## MnTi₂Se₄ in C2/m
r2SCAN results
log moment slope with log volume: 0.59
hydrostatic bulk modulus: 61.6 GPa

## Cs₃Pb₂(CO₃)₃I in C2/m
r2SCAN results
formation energy: -1.69 eV/atom

## KCa3SbO6 in R-3c
r²SCAN shifted to the HSE06 gap results
refractive index at long wavelengths: 1.83
electronic permittivity: 3.35
refractive index at 589 nm: 1.86
birefringence at long wavelengths: 0.022
birefringence at 589 nm: 0.024
Abbe number: 42

## BaCuAgAs2 in I-4m2
r2SCAN results
mean Bader basin volume (Ba): 25.4 Å³
mean Bader basin volume (Cu): 15.8 Å³
mean Bader basin volume (Ag): 19.7 Å³
mean Bader basin volume (As): 24.5 Å³